Calculated properties

Formula	Symmetry	Case	Method	Remark	Result
gas-phase reaction Ti(OMe)4(py) → Ti(OMe)4 + pyridine	-	py: pyridine	a collision-limit estimate on r2SCAN-D4//PBE0-D3(BJ)	not checked against measurements; at the collision or kT/h limit	log10 of an upper bound on the high-pressure rate constant in s⁻¹ at 200 °C 13.0
adsorbate-free Al (111) facet	-	Cl atom (in Cl3MoO; bonded to Mo, and to Al of the surface; one of 3 alike) of the adsorbed product of the step MoOCl4 → MoOCl3* + Cl*, 0.91 nm⁻² coverage	PBEsol ΔSCF on r2SCAN+rVV10 geometries	not checked against measurements; the product may have lower forms	ΔBE(Cl 2p3/2) vs. Cl bonded to Mo in MoOCl4(g) (adsorbate-free surface work function Φ added) -2.74 eV
IrAl	Pm-3m	free-standing 0.64 nm thick (110) film, 3 atomic layers, with 7.9 F atoms/nm² adsorbed in an ordered layer on the top face, 300 K, current along [001]	PBEsol on rescaled r2SCAN geometries	not checked against measurements	ballistic conductance divided by width (Gb/W) 7.05 G₀/nm; area-normalized ballistic conductance 0.861 ×10¹⁵ S/m²; per-area ballistic conductance ratio (G/A)/(G/A)_bulk 2.51; conductivity ratio σ/σ_bulk assuming equal, constant relaxation times 2.09; ballistic conductance relative to the clean film along the same crystal direction 0.797
silanol-terminated SiO2 (α-cristobalite, (101) face) with 4.9 single ≡Si–OH sites per nm²	-	N atom (in C8H19MoN2O; bonded to C and Mo) of the adsorbed product of the step O-Mo(NtBu)2(NMe2)* + H2O → O-Mo(NtBu)2(OH)* + HNMe2 (earlier: Mo(NtBu)2(NMe2)2 binds at O-H and loses NMe2 as HNMe2), 0.61 nm⁻² coverage	r2SCAN on r2SCAN+rVV10 geometries	the product may have lower forms	ground-state Bader charge of N -1.11 e; atoms-in-molecules (AIM) charge on N with the core vacancy present and its charge counted -1.03 e; Bader electrons gained by the adsorbate upon core-hole creation (overestimates the charge transfer) 0.18